DFT results

magnesium ruthenium nitride MgRuN$_{2}$ (#160), (11$\bar{2}$0)-oriented surface, film thickness 4.9 Å; r2SCAN+rVV10 (remark: doubtful: it includes the strain energy of another functional's geometry); E$_{surf}$ 1.06 J m-2
niobium phosphide(110) surface (#109), film thickness 5.9 Å; PBEsol; electron work function 3.88 eV
LiScTe2 (R3m), (11-20) surface, 4.6 Å film; SevenNet-0 (machine-learned potential); E$_{surf}$ 0.07 J m-2
BeCd4Se2Te3 (Cm), (010) surface, 8.6 Å film; PBEsol; E$_{surf}$ 0.29 J m-2